## Cu2BiSbS4 [Pmn21, orthorhombic]
LDA results
remark: doubtful: it includes the strain energy of another functional's geometry
mixing energy relative to CuBiS2 and CuSbS2 in the Pnma structure: 0.960 meV/atom